1. TaMoRhPt (Pmmm): PET-OMAD-S (machine-learned potential) arithmetic mean of the Voigt and Reuss shear moduli 144.9 GPa, Hill Young's modulus EH 372.4 GPa, Poisson's ratio νH in the Hill approximation 0.285, vL (polycrystal) 5.508 km/s, isotropic aggregate VS 3.021 km/s, elastic Debye temperature θD 406.3 K
2. Ag3 Au1 In2 Y6 (I4mm, No. 107): SevenNet-0 (machine-learned potential) formation energy per atom -0.50 eV/atom